Computed values

Ga3AlIn2Sb6 [Cm, No. 8] by r2SCAN (remark: doubtful: the cell and its end members may not have kept one structure) -> energy of mixing from GaAlSb2 and GaInSb2 in the Cm structure 3.609 meV/atom